- HfZrS3Se (C2/m), sheet, 1 layer: MGGAC (remark: doubtful) CBM depth below vacuum 5.4 eV
- CsLiCdTe2 (100) surface (I-4m2, tetragonal), 6.9 Å thin film: HSE06 CBM depth below vacuum 2.7 eV